| Compound | Space group | Case | Method | Remark | Result |
|---|---|---|---|---|---|
| (100) NiFe surface | C2/m | 16.2 Å thick film | GGA-PBEsol | - | DOS within ~0.2 eV of E_F 0.968 states/eV per atom; spin polarization P close to the Fermi level -61.82 %; max. atomic spin moment m_s 2.749 μ_B |
| (0001) alpha-titanium surface | - | 4.6 Å thick film | SCAN | - | DOS within ~0.2 eV of E_F 1.991 states/eV per atom |
| rammelsbergite (nickel diarsenide) | - | - | LDA | - | DOS within ~0.2 eV of E_F 0.410 states/eV per atom |
| (010) ordered Hf0.5Ti0.5Si2 surface | Amm2 | 7.2 Å thick film | GGA-PBE | - | DOS within ~0.2 eV of E_F 0.711 states/eV per atom |
| (11-20) ZrNbN2 surface | P-6m2 | 7.6 Å thick film | GGA-PBEsol | - | DOS within ~0.2 eV of E_F 0.641 states/eV per atom |
| Au2InGa2 | P63/mmc | (0001) surface, 12.8 Å film | r²SCAN | - | DOS within ~0.2 eV of E_F 0.349 states/eV per atom |
| CoNiSi4 | R-3m | - | LDA | - | DOS within ~0.2 eV of E_F 0.185 states/eV per atom |
| GeAs | I4mm | (100) surface, 13.1 Å film | AM05 | - | DOS within ~0.2 eV of E_F 0.520 states/eV per atom |
| Ta3NbS8 | P-3m1 | sheet, 1 layer | optB88-vdW | doubtful | DOS within ~0.2 eV of E_F 0.491 states/eV per atom |
| (010) TiNbSi4 surface | Amm2 | 5.3 Å thick film | GGA-PBE | - | DOS within ~0.2 eV of E_F 0.650 states/eV per atom |
| tantalum | Im-3m | - | GGA-PBE | - | DOS within ~0.2 eV of E_F 1.351 states/eV per atom; average v_F 5.873 10⁵ m/s |
| (100) silver surface | C2/m | 10.3 Å thick film | GGA-PBE | - | DOS within ~0.2 eV of E_F 0.274 states/eV per atom |
| (001) NiAl2 surface | Immm | 16.0 Å thick film | GGA-PBEsol | - | DOS within ~0.2 eV of E_F 0.477 states/eV per atom |
| Hf4CN | Cmmm | - | GGA-PBEsol | - | DOS within ~0.2 eV of E_F 0.480 states/eV per atom; G_VRH 106.4 GPa; E_Hill 271.3 GPa |
| HfZrVN3 | P3m1 | (11-20) surface, 4.7 Å film | GGA-PBE | doubtful | DOS within ~0.2 eV of E_F 0.611 states/eV per atom |
| Ni2Cu3 | C2/m | (001) surface, 4.0 Å film | GGA-PBE | doubtful | DOS within ~0.2 eV of E_F 1.491 states/eV per atom; spin polarization P close to the Fermi level -66.61 % |
| ScVGe4 | F222 | (110) surface, 4.4 Å film | GGA-PBE | - | DOS within ~0.2 eV of E_F 0.643 states/eV per atom |
| LaNi2Ge2 | I4/mmm | - | r²SCAN | - | DOS within ~0.2 eV of E_F 0.726 states/eV per atom |
| LiRhAl2 | Fm-3m | (110) surface, 10.6 Å film | r²SCAN | - | DOS within ~0.2 eV of E_F 0.396 states/eV per atom |
| iron ditelluride | - | (010) slab, roughly 9 Å in thickness, outermost Te sites occupied by Se | GGA-PBE | - | DOS within ~0.2 eV of E_F 0.750 states/eV per atom; spin polarization P close to the Fermi level -25.82 %; max. atomic spin moment m_s 1.285 μ_B |
| (110) Li3Cd surface | Fm-3m | 7.0 Å thick film | PBEsol+D3 | - | DOS within ~0.2 eV of E_F 0.584 states/eV per atom |
| L10 CoNi | P4/mmm | (110) surface, 6.9 Å film | GGA-PBEsol | - | DOS within ~0.2 eV of E_F 1.335 states/eV per atom; spin polarization P close to the Fermi level -75.23 %; max. atomic spin moment m_s 1.878 μ_B |
| (110) zirconium disilicide surface | Fddd | 4.4 Å thick film | GGA-PBEsol | - | DOS within ~0.2 eV of E_F 0.426 states/eV per atom |
| vanadium(III) chloride | R-3 | freestanding sheet, 2-layer slab | LDA | - | DOS within ~0.2 eV of E_F 0.978 states/eV per atom; spin polarization P close to the Fermi level 100 %; max. atomic spin moment m_s 1.808 μ_B |
| palladium diarsenide | I4/mmm | freestanding sheet, 5-layer slab | LDA (VWN) | doubtful | DOS within ~0.2 eV of E_F 0.425 states/eV per atom |
| LaAl4 | I4/mmm | - | WC | - | DOS within ~0.2 eV of E_F 0.504 states/eV per atom |
| WGe2 | I4/mmm | (101) surface, 9.3 Å film | optB86b-vdW | - | DOS within ~0.2 eV of E_F 0.414 states/eV per atom |
| (11-20) CoAg surface | R-3m | 5.4 Å thick film | WC | - | DOS within ~0.2 eV of E_F 1.251 states/eV per atom; spin polarization P close to the Fermi level -73.26 %; max. atomic spin moment m_s 1.931 μ_B |
| MnFe2Co | P4mm | (110) surface, 8.0 Å film | GGA-PBE | - | DOS within ~0.2 eV of E_F 1.227 states/eV per atom; spin polarization P close to the Fermi level 12.63 %; max. atomic spin moment m_s 3.020 μ_B |
| (0001) hcp cadmium surface | - | 11.3 Å thick film | PBEsol+SOC | doubtful | DOS within ~0.2 eV of E_F 0.193 states/eV per atom |
| Au2In3Sn | R-3m | (10-11) surface, 4.0 Å film | vdW-DF-C09 | - | DOS within ~0.2 eV of E_F 0.594 states/eV per atom |
| (110) L10 NiPt surface | - | 7.6 Å thick film | LDA | - | DOS within ~0.2 eV of E_F 1.826 states/eV per atom; spin polarization P close to the Fermi level -29.95 %; max. atomic spin moment m_s 0.569 μ_B |